Simulation summary

Compound; Symmetry; Case; Functional; Calculated E_gap [eV]
SnGe2Te3; Cm; (010) surface, 8.5 Å film; HSE03; 0.81